Simulation summary

AM05 gives CdPt4Ba (F-43m) an average volume per atom of 19 A^3/atom.